ZrTi$_{2}$GeO$_{8}$ (space group P2), -1.5% [010] uniaxial strain by GLLB-SC (remark: doubtful) => direction-averaged hole mass m$_{h}$ (harmonic mean) 4.318 m_0
2H-SnS2 (space group P-3m1) by LDA => bulk elastic modulus 42 GPa; vs measured: bulk modulus = 29 GPa (berndtite, single crystal, isothermal, linear P-V fit to 5 GPa, static compression)
LiMgF$_{3}$ (space group Cmcm) by PET-MAD-S 1.6 (machine-learned potential) => formation energy per atom -3.51 eV atom⁻¹
CSiO$_{4}$ (space group Imm2) by TPSS => calculated electronic band gap 5.84 eV
MgSc$_{2}$HfO$_{6}$ (space group P$\bar{3}$m1), using the MgAl$_{2}$HfO$_{6}$ cell parameters by HSE03 => calculated lowest direct bandgap 4.764 eV
Fe$_{2}$Co$_{3}$Ni$_{3}$ (space group P$\bar{4}$m2), -3% (001) biaxial strain, out-of-plane dimension fixed by GGA-PBE => average nearest-neighbour interatomic distance 2.441 Å, minimum first-shell distance around Ni 2.441 Å, maximum first-shell Ni–neighbour separation r$_{max}$ 2.463 Å
CoNiSnS$_{4}$ (space group Cm) by GGA-PBE (remark: doubtful: it includes the strain energy of another functional's geometry) => formation energy per atom -0.32 eV atom⁻¹
Ba$_{2}$ScNbO$_{6}$ (space group P4/mmm) by GGA-PBE => calculated lowest direct bandgap 0.781 eV